When ZnCaSrSbP (Cmc2_1) is calculated with r2SCAN+rVV10, the valence-band separation E_v1 − E_v2 is 0.51 eV. When MoAgSr2O6 (P2_1/c) is calculated with r2SCAN, the antiferromagnetic ordering temperature is 63 K, the magnetic ordering temperature in the mean-field approximation is 96 K, the Θ_CW is -81 K, the spin wave (SW) bandwidth W_SW is 56 meV, the highest magnon speed is 50 km s⁻¹ and the lowest magnon velocity is 15 km s⁻¹. We ran r2SCAN+U on NaMnAsO7C (P2_1) and found that its magnitude of C_Q(As) is 12.9 MHz and its highest As NQR frequency is 6.66 MHz. We ran r2SCAN on Ga2AuCuO4 (P-6m2) and found that its pressure derivative of the band gap is 12.2 meV/GPa, its theoretical ∂E_g/∂(ln V) is -2.08 eV, its theoretical direct-gap volume deformation potential a_V is -5.56 eV and its incompressibility K is 171 GPa. We ran r2SCAN on ZnPd2 (I4/mmm) (remark: metallic, and in good metals electrons carry most of the heat) and found that its Pugh's ductility index (B/G) is 2.95, its speed of sound (longitudinal) is 4.73 km s⁻¹, its sound velocity v_T (shear mode) is 2.29 km s⁻¹, its Debye-averaged speed of sound is 2.57 km s⁻¹, its θ_D is 316 K and its κ_L,min is 0.88 W m⁻¹ K⁻¹. When SnZr3B (Cmcm) is calculated with r2SCAN (remark: metallic, and in good metals electrons carry most of the heat), the Pugh's ductility index (B/G) is 1.59, the speed of sound (longitudinal) is 5.75 km s⁻¹, the sound velocity v_T (shear mode) is 3.36 km s⁻¹, the Debye-averaged speed of sound is 3.73 km s⁻¹, the θ_D is 410 K and the κ_L,min is 0.95 W m⁻¹ K⁻¹. We ran r2SCAN shifted to the HSE06 gap on Sm4GaSbS9 (Aea2) and found that its n_a(589 nm) is 2.92, its n_b(589 nm) is 2.83 and its refractive index along the c axis at 589 nm is 2.75. We ran r2SCAN on Fe24LiK6S26Cl (Pmm2) and found that its net magnetic moment μ is 0.0 μ_B/atom. When NbPtAl (P63/mmc) is calculated with r2SCAN, the nearest-neighbour Pt–Al distance is 2.59 Å and the nearest-neighbour Nb–Nb distance is 2.73 Å. When SrC (C2/m) is calculated with r2SCAN+rVV10, the DOS at the Fermi level is 0.54 per eV per atom. When La4Bi2N (I4/mmm) is calculated with r2SCAN+rVV10, the product of resistivity and electron mean free path along the least favourable axis is 39.9 ×10⁻¹⁶ Ω m² and the spin polarization P of the electric current is 28 %. When Mg2SBr2 (R-3m) is calculated with r2SCAN+rVV10, the S 3p electron count per atom (filled states) is 5.5, the occupied S 3p band centre relative to the VBM is -1.67 eV, the Br 4p electron count per atom (filled states) is 5.7 and the occupied Br 4p band centre relative to the VBM is -1.79 eV. When Sn-119 Moessbauer spectrometry of Sn2Y3Si2 (C2/m) is calculated with r2SCAN, the Sn isomer shift δ (vs. CaSnO3 or SnO2) is 1.88 mm/s, the Mössbauer quadrupole splitting of tin is 1.14 mm/s, the main component V_zz of the EFG tensor at Sn is -13.7 ×10²¹ V/m² and the asymmetry parameter η of the Sn EFG tensor is 0.21. We ran r2SCAN on Ga2CoLa2 (C2/m) and found that its DOS at the Fermi level is 0.60 per eV per atom. We ran r2SCAN on Ra3P6O6N8 (P-3) and found that its E_hull is 0.0 meV per atom, its cohesive energy (E_coh) is 5.24 eV atom⁻¹, its calculated density is 5.65 g/cm³ and its DFT+SOC formation energy is -1.755 eV atom⁻¹. We ran r2SCAN on Cu3Li4RbCl12 (Im-3) and found that its Cu atomic magnetic moment μ(Cu) is 0.40 μB and its Cl atomic magnetic moment μ(Cl) is 0.05 μB. When MnIn(BO3)2 (P-1) is calculated with r2SCAN+U, the largest sphere-integrated spin magnetic moment is 3.42 μB. When La5Ni2 (C2/c) is calculated with r2SCAN, the ⟨q_Bader⟩(La) is 0.68 e and the ⟨q_Bader⟩(Ni) is -1.69 e. When PaAu2Rb2Te4 (C2/m) is calculated with r2SCAN+rVV10, the enthalpy of formation is -0.9 eV atom⁻¹. We ran r2SCAN+rVV10 on Bi3Ho5 (Pnma) and found that its volume per atom is 28 Å^3/atom. We ran r2SCAN on AgTl2KF8 (Pmmm) and found that its b-axis hole mass m_h,b is 4.2 m₀. We ran r2SCAN on Zn2Ni6La3 (Im-3m) and found that its bare conduction-electron plasma energy E_p is 2.07 eV, its lowest plasmon energy ħω_pl is 12.81 eV, its −ε_1/ε_2 at 633 nm is 0.18, its solar absorptance at zero transmittance is 39 %, its visible light transmission (VLT) through a 10 nm film is 20 % and its ⟨ε_2^inter⟩ (800–2500 nm) is 48. We ran r2SCAN on YScZn2Sn2 (P63/mmc) and found that its Sn 5s electron count per atom (filled states) is 1.5, its centroid of the occupied Sn 5s PDOS (E_F = 0) is -8.09 eV, its Sn 5p electron count per atom (filled states) is 3.6 and its centroid of the occupied Sn 5p PDOS (E_F = 0) is -2.84 eV. When InNa2Cl5 (Cmcm) is calculated with r2SCAN+SOC, the r2SCAN gap with SOC is 3.53 eV.